Relaxed structures from a DFT study of interstitial Zn at the Ga core of the 90° Shockley partial in GaSb (F-43m)

They can include metastable forms and reference structures, such as a clean host or a free molecule. Learned potentials proposed many of the starting structures, and made any amorphous part.

The defect in the dipole's cell (Ga288Sb288Zn, charge +1, net moment 1 μB), relaxed in r2SCAN:
577
Lattice="21.2393 -21.3152 0.0118 23.7565 21.3152 -0.032 0 0 17.3492" pbc="T T T"
Sb 24.476 -14.641 0.004
Ga 19.474 -13.751 0.009
Sb 11.88 -11.108 0.013
Sb 19.441 -11.089 0.009
Sb 26.914 -11.064 0.003
Ga 21.949 -10.202 0.008
Sb 29.427 -7.552 0
Sb 21.986 -7.543 0.012
Ga 16.984 -6.658 0.004
Ga 31.922 -6.696 0.019
Ga 9.3 -6.64 0.009
Ga 24.494 -6.649 0.01
Sb 9.207 -3.969 0.003
Sb 17.11 -3.994 -0.001
Sb 24.619 -3.99 0.013
Sb 31.968 -4.049 0.018
Ga 4.143 -3.109 0.004
Ga 19.665 -3.112 0.011
Ga 27.134 -3.094 0.009
Sb 20.03 -0.466 0.006
Ga 8.578 0.434 0.029
Ga 1.216 0.454 0.017
Ga 22.548 0.456 0.004
Sb 22.858 3.104 0.008
Sb 38.344 3.051 -0.006
Sb 15.486 3.252 0.012
Ga 25.387 4.009 0.01
Ga 40.835 4.01 -0.019
Ga 17.993 4.061 0.023
Sb 33.095 6.599 0.01
Sb 18.057 6.69 0.013
Sb 25.501 6.666 0.004
Ga 28.025 7.542 0.007
Ga 35.626 7.511 -0.014
Ga 20.549 7.566 0.006
Sb 13.12 10.184 -0.008
Sb 20.57 10.211 0.002
Sb 28.061 10.207 -0.002
Ga 15.611 11.033 0.017
Ga 23.059 11.107 -0.007
Ga 30.579 11.086 0.007
Sb 15.59 13.663 0.045
Sb 23.021 13.762 -0.015
Sb 30.552 13.759 -0.013
Ga 18.055 14.573 -0.024
Ga 25.512 14.653 -0.018
Sb 25.406 17.31 -0.028
Sb 3.758 -0.453 0.066
Ga 33.076 3.907 0.05
Ga 34.472 -3.269 0.153
Ga 15.078 0.682 0.331
Sb 34.998 -0.688 0.604
Ga 12.746 0.603 1.281
Sb 37.609 -0.663 1.918
Sb 13.228 -3.889 1.996
Sb 30.62 -11.079 2.147
Ga 13.173 -6.584 2.091
Ga 38.018 -3.272 2.148
Ga 26.315 0.455 2.133
Ga 42.514 0.468 2.13
Sb 11.797 3.191 2.061
Ga 6.995 4.085 2.109
Sb 36.884 6.563 2.149
Ga 9.397 7.614 2.094
Sb 21.652 17.285 2.141
Ga 24.119 18.193 2.138
Sb 23.779 20.852 2.147
Sb 18.379 -18.197 2.171
Ga 20.864 -17.29 2.175
Sb 20.745 -14.638 2.174
Sb 28.172 -14.598 2.154
Ga 15.653 -13.803 2.175
Ga 23.233 -13.745 2.171
Sb 15.651 -11.114 2.169
Sb 23.198 -11.092 2.173
Ga 33.121 -10.27 2.166
Ga 10.62 -10.186 2.187
Ga 18.173 -10.214 2.181
Ga 25.686 -10.188 2.175
Sb 33.111 -7.647 2.174
Sb 10.633 -7.486 2.169
Sb 18.215 -7.54 2.189
Sb 25.72 -7.539 2.176
Ga 35.598 -6.837 2.248
Ga 20.744 -6.659 2.184
Ga 28.216 -6.655 2.17
Sb 5.451 -3.969 2.185
Sb 20.875 -3.996 2.192
Sb 28.323 -4.002 2.178
Ga 15.861 -3.079 2.152
Ga 23.406 -3.091 2.181
Ga 30.826 -3.137 2.201
Ga 7.962 -3.041 2.213
Sb 16.459 -0.461 2.247
Sb 31.134 -0.482 2.165
Sb 23.751 -0.444 2.172
Ga 5.026 0.485 2.213
Ga 18.947 0.452 2.205
Sb 4.568 3.123 2.161
Sb 19.155 3.105 2.184
Sb 26.643 3.104 2.165
Ga 36.931 3.854 2.155
Ga 21.657 4.008 2.179
Ga 29.219 3.956 2.176
Ga 14.297 4.117 2.185
Sb 29.296 6.633 2.166
Sb 14.322 6.738 2.181
Sb 21.765 6.661 2.173
Ga 16.832 7.547 2.184
Ga 31.841 7.491 2.199
Ga 24.267 7.564 2.171
Sb 16.844 10.181 2.189
Sb 24.305 10.223 2.165
Sb 31.865 10.188 2.172
Ga 19.324 11.081 2.17
Ga 26.811 11.114 2.162
Sb 19.287 13.728 2.163
Sb 26.786 13.779 2.155
Ga 21.761 14.632 2.155
Ga 29.295 14.675 2.158
Sb 35.589 -4.22 2.319
Sb 34.292 3.017 2.264
Sb 7.628 -0.366 2.353
Ga 33.618 0.439 2.534
Zn 10.774 0.932 3.16
Sb 12.839 -0.545 3.968
Ga 12.051 -3.121 4.245
Sb 41.241 -0.466 4.239
Ga 38.664 0.443 4.186
Sb 22.117 -18.199 4.343
Ga 24.582 -17.284 4.347
Sb 16.965 -14.658 4.338
Sb 24.47 -14.639 4.343
Ga 19.473 -13.762 4.342
Ga 26.943 -13.742 4.341
Sb 11.88 -11.121 4.349
Sb 19.445 -11.101 4.343
Sb 26.904 -11.1 4.341
Ga 14.39 -10.177 4.327
Ga 21.952 -10.212 4.343
Ga 29.385 -10.228 4.326
Sb 21.993 -7.554 4.345
Sb 29.388 -7.598 4.34
Sb 14.411 -7.481 4.304
Ga 31.883 -6.802 4.341
Ga 24.496 -6.649 4.344
Ga 9.382 -6.547 4.349
Sb 24.623 -3.995 4.344
Sb 9.391 -3.83 4.346
Ga 4.115 -3.114 4.341
Ga 27.131 -3.097 4.347
Sb 3.762 -0.454 4.334
Sb 27.438 -0.45 4.339
Ga 1.246 0.465 4.318
Sb 15.461 3.125 4.322
Sb 22.872 3.105 4.343
Sb 38.31 3.088 4.311
Sb 8.152 3.309 4.346
Ga 25.404 4.004 4.336
Ga 40.83 3.997 4.301
Ga 10.606 4.226 4.298
Sb 18.041 6.65 4.349
Sb 25.516 6.668 4.332
Sb 10.64 6.828 4.274
Ga 20.534 7.542 4.34
Ga 35.624 7.492 4.329
Ga 28.041 7.555 4.329
Sb 13.121 10.244 4.345
Sb 20.562 10.19 4.333
Sb 28.085 10.229 4.325
Ga 23.05 11.096 4.333
Ga 30.608 11.126 4.331
Sb 23.013 13.751 4.324
Sb 30.613 13.818 4.32
Ga 18.056 14.6 4.34
Ga 25.503 14.643 4.32
Sb 25.388 17.299 4.31
Ga 20.412 18.199 4.305
Ga 16.958 -6.625 4.356
Sb 31.909 -4.187 4.354
Sb 39.22 -4.071 4.35
Sb 17.056 -3.95 4.371
Ga 19.631 -3.091 4.356
Sb 19.997 -0.445 4.434
Ga 29.96 0.404 4.361
Ga 15.3 0.474 4.405
Ga 22.548 0.455 4.368
Sb 30.438 3.047 4.371
Ga 17.959 4.004 4.351
Sb 33.09 6.578 4.396
Ga 13.133 7.629 4.35
Ga 15.626 11.044 4.367
Sb 15.605 13.665 4.397
Ga 34.357 -3.298 4.472
Ga 33.052 3.879 4.451
Ga 8.749 0.752 4.609
Sb 33.945 -0.723 4.894
Ga 11.244 0.651 5.817
Sb 31.297 -0.579 6.409
Sb 37.703 -0.503 6.43
Ga 42.496 0.455 6.416
Sb 11.817 3.195 6.384
Sb 18.354 -18.207 6.507
Ga 20.847 -17.305 6.511
Sb 20.734 -14.649 6.515
Sb 28.172 -14.572 6.533
Ga 15.695 -13.757 6.506
Ga 23.225 -13.756 6.517
Sb 15.671 -11.085 6.493
Sb 23.189 -11.101 6.516
Sb 30.625 -11.069 6.501
Ga 10.619 -10.191 6.519
Ga 18.19 -10.206 6.509
Ga 25.676 -10.199 6.509
Ga 33.118 -10.232 6.527
Sb 25.706 -7.552 6.515
Sb 33.11 -7.61 6.531
Sb 10.63 -7.492 6.52
Sb 18.23 -7.542 6.507
Ga 20.754 -6.661 6.51
Ga 28.2 -6.674 6.51
Ga 13.17 -6.598 6.502
Sb 5.433 -3.996 6.5
Sb 20.882 -4.004 6.51
Sb 28.289 -4.033 6.52
Sb 13.232 -3.906 6.503
Ga 30.768 -3.156 6.487
Ga 37.968 -3.167 6.501
Ga 7.94 -3.075 6.495
Ga 23.41 -3.1 6.511
Sb 23.749 -0.453 6.523
Ga 4.905 0.48 6.507
Ga 26.258 0.469 6.507
Sb 4.574 3.131 6.507
Sb 19.134 3.091 6.524
Sb 26.621 3.114 6.514
Ga 14.316 4.038 6.499
Ga 21.648 3.992 6.509
Ga 29.177 3.999 6.51
Ga 37.02 3.969 6.517
Sb 36.943 6.64 6.496
Sb 14.332 6.678 6.497
Sb 21.76 6.652 6.508
Sb 29.278 6.663 6.508
Ga 16.827 7.536 6.52
Ga 24.266 7.549 6.501
Ga 31.816 7.528 6.533
Ga 9.407 7.619 6.476
Sb 16.846 10.173 6.533
Sb 24.303 10.209 6.498
Sb 31.856 10.211 6.509
Ga 19.33 11.064 6.504
Ga 26.81 11.098 6.495
Sb 19.301 13.708 6.495
Sb 26.78 13.762 6.486
Ga 21.765 14.644 6.491
Ga 29.287 14.652 6.485
Sb 21.66 17.301 6.479
Ga 24.13 18.208 6.479
Sb 23.809 20.869 6.455
Ga 35.601 -6.793 6.574
Sb 35.572 -4.169 6.623
Ga 15.823 -3.026 6.561
Sb 7.415 -0.426 6.559
Ga 18.7 0.45 6.596
Sb 34.505 3.031 6.615
Ga 6.995 4.118 6.558
Sb 16.093 -0.366 6.766
Ga 35.251 0.455 6.851
Sb 11.038 -0.446 8.264
Ga 30.015 0.428 8.543
Sb 14.447 -7.539 8.648
Sb 39.212 -4.099 8.645
Ga 11.716 -3.056 8.559
Sb 41.396 -0.47 8.624
Ga 38.913 0.43 8.559
Ga 10.675 4.106 8.597
Sb 10.646 6.73 8.62
Sb 25.416 17.316 8.645
Sb 22.11 -18.205 8.681
Ga 24.576 -17.298 8.691
Sb 16.967 -14.644 8.681
Sb 24.478 -14.643 8.684
Ga 19.474 -13.753 8.685
Ga 26.936 -13.694 8.693
Sb 11.876 -11.114 8.692
Sb 19.439 -11.091 8.685
Sb 26.913 -11.058 8.684
Ga 14.4 -10.217 8.668
Ga 21.946 -10.205 8.684
Ga 29.402 -10.185 8.669
Sb 21.979 -7.548 8.688
Sb 29.424 -7.548 8.679
Ga 16.982 -6.66 8.679
Ga 24.485 -6.653 8.685
Ga 31.917 -6.691 8.695
Ga 9.3 -6.642 8.688
Sb 9.209 -3.972 8.692
Sb 17.108 -3.997 8.68
Sb 24.602 -3.998 8.689
Sb 31.954 -4.048 8.683
Ga 4.153 -3.1 8.685
Ga 19.66 -3.114 8.683
Ga 27.107 -3.095 8.678
Sb 20.018 -0.468 8.69
Sb 27.456 -0.454 8.659
Sb 3.821 -0.439 8.73
Ga 1.262 0.456 8.681
Ga 8.579 0.472 8.749
Ga 22.53 0.457 8.671
Sb 8.254 3.138 8.666
Sb 22.857 3.103 8.684
Sb 30.441 3.07 8.66
Sb 38.343 3.054 8.669
Sb 15.521 3.238 8.697
Ga 33.048 3.878 8.727
Ga 25.385 4.008 8.68
Ga 40.835 4.012 8.657
Ga 18.003 4.062 8.688
Sb 33.089 6.579 8.688
Sb 18.071 6.692 8.688
Sb 25.5 6.666 8.678
Ga 28.023 7.545 8.679
Ga 35.616 7.503 8.661
Ga 13.13 7.574 8.664
Ga 20.557 7.569 8.678
Sb 13.125 10.197 8.663
Sb 20.578 10.214 8.676
Sb 28.06 10.209 8.671
Ga 15.613 11.053 8.701
Ga 23.066 11.111 8.666
Ga 30.579 11.086 8.68
Sb 15.587 13.685 8.733
Sb 23.028 13.766 8.658
Sb 30.552 13.759 8.664
Ga 18.057 14.578 8.655
Ga 25.52 14.658 8.656
Ga 20.407 18.181 8.65
Ga 34.453 -3.265 8.833
Ga 14.954 0.68 9.025
Sb 34.946 -0.682 9.293
Ga 12.671 0.671 10.024
Sb 37.59 -0.65 10.575
Sb 13.234 -3.875 10.687
Sb 11.875 3.153 10.719
Sb 18.382 -18.197 10.844
Sb 20.745 -14.641 10.849
Sb 28.181 -14.608 10.834
Ga 23.233 -13.748 10.849
Sb 15.647 -11.12 10.847
Sb 23.195 -11.095 10.849
Sb 30.624 -11.087 10.826
Ga 33.125 -10.275 10.84
Sb 33.114 -7.654 10.841
Ga 28.207 -6.661 10.847
Ga 13.171 -6.568 10.771
Sb 28.3 -4.009 10.845
Ga 38.002 -3.256 10.825
Ga 15.861 -3.052 10.823
Sb 31.054 -0.484 10.787
Ga 26.22 0.464 10.814
Ga 42.538 0.471 10.799
Sb 4.584 3.105 10.841
Sb 26.623 3.106 10.847
Ga 36.922 3.844 10.83
Ga 29.198 3.971 10.845
Ga 7.011 4.072 10.809
Ga 14.282 4.158 10.823
Sb 29.287 6.644 10.845
Sb 36.876 6.555 10.824
Sb 21.765 6.657 10.847
Ga 9.408 7.604 10.783
Ga 24.265 7.561 10.846
Sb 24.304 10.22 10.839
Sb 31.865 10.189 10.846
Ga 19.335 11.09 10.845
Ga 26.809 11.113 10.838
Sb 19.295 13.735 10.837
Sb 26.787 13.777 10.83
Ga 21.769 14.636 10.829
Ga 29.294 14.675 10.836
Sb 21.661 17.287 10.814
Ga 24.128 18.195 10.812
Sb 23.805 20.855 10.808
Ga 20.865 -17.292 10.851
Ga 15.647 -13.809 10.851
Ga 10.618 -10.178 10.862
Ga 18.168 -10.217 10.856
Ga 25.681 -10.19 10.855
Sb 10.633 -7.478 10.851
Sb 18.209 -7.544 10.865
Sb 25.712 -7.542 10.852
Ga 35.59 -6.808 10.94
Ga 20.735 -6.662 10.859
Sb 5.455 -3.973 10.861
Sb 20.86 -4 10.87
Ga 23.386 -3.095 10.855
Ga 30.797 -3.142 10.859
Ga 7.958 -3.029 10.901
Sb 16.416 -0.437 10.921
Sb 23.686 -0.444 10.862
Ga 18.908 0.447 10.885
Ga 5.079 0.465 10.91
Sb 34.275 2.993 10.946
Sb 19.15 3.1 10.858
Ga 21.648 4.002 10.855
Sb 14.353 6.764 10.853
Ga 31.836 7.491 10.869
Ga 16.85 7.566 10.855
Sb 16.858 10.194 10.862
Sb 35.562 -4.181 11.019
Sb 7.668 -0.362 11.074
Ga 33.516 0.427 11.223
Sb 12.672 -0.394 12.546
Ga 38.669 0.441 12.841
Ga 12.069 -2.988 12.901
Sb 41.249 -0.466 12.9
Ga 29.874 0.437 12.936
Ga 10.657 4.123 12.909
Sb 10.652 6.746 12.934
Sb 22.116 -18.203 13.017
Ga 24.584 -17.296 13.017
Sb 16.964 -14.659 13.012
Sb 24.472 -14.649 13.017
Ga 19.472 -13.764 13.015
Ga 26.946 -13.753 13.015
Sb 11.877 -11.118 13.024
Sb 19.442 -11.103 13.017
Sb 26.901 -11.111 13.015
Ga 14.387 -10.173 13.003
Ga 21.948 -10.213 13.017
Ga 29.385 -10.248 13.004
Sb 21.987 -7.555 13.019
Sb 29.38 -7.617 13.011
Sb 14.408 -7.476 12.979
Ga 31.88 -6.844 13.01
Ga 24.488 -6.651 13.018
Ga 16.954 -6.619 13.03
Ga 9.383 -6.513 13.026
Sb 31.876 -4.23 13.001
Sb 39.219 -4.068 13.017
Sb 24.608 -3.997 13.017
Sb 17.046 -3.946 13.043
Sb 9.41 -3.8 13.025
Ga 4.112 -3.12 13.016
Ga 19.619 -3.091 13.035
Ga 27.114 -3.1 13.011
Sb 3.756 -0.461 13.007
Sb 27.377 -0.448 12.998
Ga 1.248 0.461 12.991
Sb 15.435 3.102 12.962
Sb 22.857 3.106 13.026
Sb 30.427 3.058 13.037
Sb 38.314 3.084 12.98
Sb 8.196 3.233 13.001
Ga 17.924 3.986 13.018
Ga 25.388 4.01 13.014
Ga 40.833 3.996 12.973
Sb 18.038 6.636 13.019
Sb 25.51 6.673 13.012
Ga 20.528 7.533 13.014
Ga 35.622 7.494 13.003
Ga 13.124 7.611 13.015
Ga 28.035 7.563 13.007
Sb 13.119 10.229 13.02
Sb 20.562 10.184 13.007
Sb 28.084 10.235 13.003
Ga 15.622 11.036 13.037
Ga 23.048 11.091 13.008
Ga 30.608 11.135 13.004
Sb 23.013 13.746 12.999
Sb 30.618 13.825 12.995
Ga 18.057 14.601 13.012
Ga 25.501 14.638 12.995
Sb 25.387 17.294 12.984
Ga 20.414 18.198 12.975
Sb 19.975 -0.444 13.113
Ga 15.152 0.435 13.06
Ga 22.516 0.457 13.063
Ga 33.052 3.884 13.125
Sb 33.086 6.583 13.07
Sb 15.607 13.66 13.068
Ga 34.291 -3.295 13.186
Ga 8.783 0.668 13.346
Sb 33.798 -0.7 13.683
Ga 11.068 0.658 14.344
Sb 31.172 -0.664 14.954
Sb 37.686 -0.502 15.078
Ga 42.489 0.452 15.085
Sb 11.811 3.137 15.051
Ga 14.287 4.02 15.132
Ga 9.419 7.577 15.124
Sb 23.798 20.866 15.123
Sb 18.352 -18.209 15.179
Ga 20.844 -17.306 15.183
Sb 20.731 -14.651 15.188
Sb 28.177 -14.602 15.198
Ga 15.698 -13.753 15.18
Ga 23.223 -13.759 15.185
Sb 15.672 -11.081 15.166
Sb 23.185 -11.105 15.188
Sb 30.63 -11.103 15.17
Ga 10.619 -10.182 15.192
Ga 18.191 -10.202 15.183
Ga 25.672 -10.208 15.18
Ga 33.116 -10.248 15.201
Sb 25.697 -7.561 15.187
Sb 33.11 -7.624 15.206
Sb 10.631 -7.483 15.19
Sb 18.23 -7.539 15.18
Ga 35.6 -6.806 15.24
Ga 20.754 -6.659 15.186
Ga 28.192 -6.699 15.181
Ga 13.164 -6.57 15.167
Sb 28.259 -4.057 15.185
Sb 5.424 -4.013 15.174
Sb 20.882 -4.002 15.185
Sb 13.214 -3.874 15.156
Ga 30.752 -3.264 15.156
Ga 37.964 -3.167 15.165
Ga 7.915 -3.064 15.165
Ga 23.411 -3.097 15.19
Ga 15.807 -3.031 15.236
Sb 23.755 -0.451 15.203
Sb 7.324 -0.446 15.249
Ga 4.847 0.459 15.209
Ga 26.267 0.476 15.191
Sb 4.574 3.118 15.174
Sb 19.111 3.09 15.199
Sb 26.617 3.12 15.189
Ga 21.63 3.991 15.192
Ga 29.171 4 15.179
Ga 37.034 3.975 15.188
Ga 7.009 4.082 15.18
Sb 21.752 6.649 15.186
Sb 36.947 6.646 15.168
Sb 14.328 6.663 15.164
Sb 29.278 6.665 15.182
Ga 16.82 7.525 15.184
Ga 24.259 7.547 15.18
Ga 31.816 7.537 15.206
Sb 16.845 10.161 15.2
Sb 24.298 10.206 15.176
Sb 31.856 10.219 15.182
Ga 19.327 11.06 15.174
Ga 26.804 11.093 15.172
Sb 19.3 13.704 15.166
Sb 26.772 13.754 15.163
Ga 21.764 14.64 15.164
Ga 29.277 14.642 15.157
Sb 21.659 17.298 15.15
Ga 24.128 18.204 15.15
Sb 35.57 -4.178 15.291
Ga 18.685 0.451 15.271
Sb 34.516 3.049 15.287
Sb 16.083 -0.371 15.394
Ga 35.243 0.471 15.549
Sb 11.056 -0.428 16.861
Ga 11.705 -3.03 17.224
Ga 38.894 0.419 17.227
Ga 10.619 4.081 17.206
Ga 24.573 -17.294 17.346
Ga 26.938 -13.702 17.348
Ga 14.403 -10.209 17.34
Ga 29.405 -10.192 17.33
Sb 14.447 -7.529 17.309
Sb 39.213 -4.103 17.309
Sb 27.561 -0.454 17.291
Sb 41.385 -0.471 17.292
Ga 30.153 0.441 17.259
Sb 8.217 3.105 17.326
Sb 30.474 3.088 17.318
Sb 10.641 6.708 17.296
Ga 13.124 7.558 17.327
Ga 20.407 18.18 17.319
Sb 22.106 -18.204 17.354
Sb 16.968 -14.644 17.354
